Simulation summary

AlNbO4 (F-43m) was studied in HSE, where its atomic volume equals 23.4 Å3/atom. AlAsP₂Sb₂ (No. 164) was studied in PET-OMAD-S (machine-learned potential), where its atomic volume equals 20.4 Å3/atom. Within r²SCAN, Au2AgPdIn2 (C2) is found to have an atomic volume of 18.2 Å3/atom. Within r²SCAN, LiSb3O4Cl2 (Amm2) (+1% biaxial strain in the (100) plane) is found to have an atomic volume of 16.8 Å3/atom.